Computed values

orthorhombic TiPo2O6 [#60] by hybrid DFT (HSE06) -> E_f -1.67 eV/atom
(11-20) trigonal Zn2GaO2N surface [#156] by DFT (r2SCAN) -> IP 5.69 eV
MgZrH4 [R-3m] by DFT (r2SCAN) -> electrical resistivity of a square nanowire 8 nm wide at 300 K (r2SCAN, with any SOC correction) 26.3 micro-ohm cm, r2SCAN Drude scattering time τ of electrons at 300 K, including any SOC correction 12.2 fs, r2SCAN Ziman electron-phonon resistivity at 77 K, SOC-corrected where applicable 2.13 micro-ohm cm, ωp (r2SCAN + SOC correction, if any) 4.50 eV, d ln ρe-ph/dT at T = 300 K (r2SCAN, SOC-corrected where applicable) 0.440 % per K, ratio of the largest to the smallest principal resistivity 10.45
(0001) 1T-NbS2 surface by r2SCAN+rVV10 -> electron work function 5.49 eV
tetragonal InAlSb2 [#122], carriers: holes by a thermal average over PBEsol's bands (fitted to HSE06's, with spin-orbit coupling) -> hole conductivity effective mass (HSE06 bands) 0.364 mₑ
rhombohedral Li2PdAg2 [#166] by DFT (r2SCAN) -> electrical resistivity due to phonon scattering at 300 K in the direction of highest conductivity, calculated with r²SCAN 2.61 micro-ohm cm, r2SCAN electrical resistivity anisotropy ratio (max/min) 5.82, ρph(77 K) from Ziman's formula with r2SCAN 0.61 micro-ohm cm, temperature coefficient of the phonon-limited resistivity at 300 K in r2SCAN 0.368 % per K, Drude relaxation time at 300 K 27.3 fs, intraband plasma energy at the r2SCAN level 7.05 eV
rhombohedral Ba6Ni5O15 [#155], temperature: 300 by Boltzmann equation in PET-OMat, on a structure that the potential relaxed and DFT didn't -> relative coherence contribution to the lattice thermal conductivity at 300 K (BTE, machine-learned potential) 27.71 %, τ_4ph⁻¹/τ_tot⁻¹ for heat-carrying phonons at T = 300 K (machine-learned potential, Boltzmann equation) 6.2 %, MLIP-BTE mean free path Λ50 at 50% thermal conductivity accumulation at 300 K 21.8 nm, MLIP lattice thermal conductivity in the a direction at 300 K from the phonon BTE 1.26 W m⁻¹ K⁻¹, κ_lat along the b axis at 300 K from the phonon Boltzmann equation with a machine-learned potential 1.26 W m⁻¹ K⁻¹, κph ∥ c (300 K, BTE, ML potential) 1.82 W m⁻¹ K⁻¹
hexagonal CoNiCu2 [#187] by DFT (r2SCAN) -> E_f 0.09 eV/atom
monoclinic Cs3BaBiZrTe3 [#14] by hybrid DFT (HSE06) -> computed min. direct gap 2.11 eV
pyrochlore La2Ir2O7 by DFT (r2SCAN) (remark: the magnetic order is undecided) -> largest local moment 0.35 μ_B, saturation magnetization 0.00 T, spin polarization ratio at the Fermi energy (absolute value) 0.00 %, energy advantage of parallel spin alignment over the best alternative arrangement -3 meV per magnetic atom
(001) orthorhombic Ca2MgPd2 surface [#71] by DFT (r2SCAN) -> surface energy per unit area 0.79 J/m^2
tetragonal Cs2SnBr2Cl4 [#139] by DFT (r2SCAN) -> G 6 GPa, Young's modulus (Y) 16 GPa